First-principles data

dried amorphous SiO2, with strained, exposed Si and 1.4 free OH per nm², C atom (bonded to H, C and N; one of 2 alike) of intact adsorbed imidazole, coverage 0.69 per nm² by PBEsol ΔSCF on r2SCAN+rVV10 geometries (remark: its lab check passed, but had no case like this; one small patch, and a learned potential made the glass; the surface is metastable, as it has a lower form) => EB(C 1s) (adsorbate-free surface E_vac = 0, calibrated to one experimental line) 292.65 eV
clean molybdenum (110) surface, diethylzinc adsorbed on a full inhibitor layer of aniline (bound by aniline → C6H6N* + ½ H2; 2.6 per nm²), 1.54 nm² cell by transition-state theory on r2SCAN+rVV10 (remark: not checked against measurements; with estimated vibrations) => molecular desorption activation energy from the local Arrhenius slope at 250 °C 0.54 eV, log10 of the frequency factor for molecular desorption in s⁻¹ at 250 °C 17.0, log10 k_des (k_des in s⁻¹) for desorption of the intact molecule at 150 °C 10.6, log10 k_des (k_des in s⁻¹) for desorption of the intact molecule at 250 °C 11.8, log10 k_des (k_des in s⁻¹) for desorption of the intact molecule at 350 °C 12.6
low-density amorphous InGaZnO4 (5.53 g/cm³), O atom (bonded to 1 Ga and 2 Zn; 2.63 Å from the defect) at interstitial H (charge -1; as H on metal; nearest metals In at 1.9 Å, In at 2.0 Å, Zn at 2.2 Å, Ga at 3.2 Å and Zn at 3.3 Å) by r2SCAN (remark: not checked against measurements; a learned potential made the glass; usually not the lowest form at this charge; without the cell's charged background, about 0.2 eV higher per unit of positive charge; with the core hole its sign may differ) => O 1s binding energy shift without final-state effects, relative to the O average in the defect-free film -0.38 eV, O 1s binding energy shift without final-state effects, relative to the same atom in the absence of the defect -0.09 eV
OH-covered m-HfO2(-111) (terminal hydroxyls: 2.3 nm⁻², bridging hydroxyls: 2.3 nm⁻²), reaction Hf(NMe2)4 → Hf(NMe2)3* + NMe2* (with further changes of bonds; Hf(NMe2)4 = tetrakis(dimethylamido)hafnium), 1.31 nm² cell by ωB97M-V//r2SCAN+rVV10 (remark: not checked against measurements; other bonds change too) => adsorbed-product state energy with respect to the isolated reactants (with annealing of the surface) -4.78 eV